Simulation summary

| crystal | space group | theory | calculated band gap [eV] |
|---|---|---|---|
| MgZn5O6 | R3, rhombohedral | HSE06@PBE | 2.98 |